Computed values

r2SCAN predicts that Cs2WO2S2 (C2/c) (-1.5% biaxial strain in the (001) plane) has a ΔE vs. the undeformed cell of 1.336 meV per atom and a mean in-plane stress σ∥ (positive = tensile) of -0.495 GPa.